Computed values

crystal, symmetry, case, functional, remark, result
In5Sb3As2, C2, -, PBEsol, -, lowest optical phonon frequency at Γ (imaginary shown as negative) 48.40 cm⁻¹
Sr7CaP4, R3m, -, PET-MAD-S 1.6 (machine-learned potential), -, formation enthalpy -1.05 eV per atom
Si2Te3S, Cm, -, HSE06+D3, doubtful: it relaxed to a cell whose proportions differ from the given one's by over 8%, "highest zone-center phonon frequency of the computed cell 538.3 cm⁻¹; E_mix (ref. SiS2 and SiTe2, both Ibam) 21.03 meV per atom"
PdAl, P2_13, +1.5% shear deformation between [110] and [001], PBEsol, -, "near-Fermi-level density of states (DOS, window half-width ≈ 0.2 eV) 0.265 states/eV per atom; strain-induced change in total energy 0.718 meV per atom; τ 1.085 GPa"
PbZnSSe, P3m1, -, TM, -, formation enthalpy -0.56 eV per atom
NbW4Mo, C2/m, uniaxial [010] strain of +1.5%, PBEsol, without LO-TO splitting, highest-frequency Γ mode without LO–TO splitting 270 cm⁻¹
Al2TaC3, P-3m1, at the lattice parameters of Zr2TaC3, HSE06, -, computed band gap Eg 0.00 eV
ZnNbPt2, P4/mmm, -, LDA, doubtful, ⟨vF⟩ 6.159 10⁵ m/s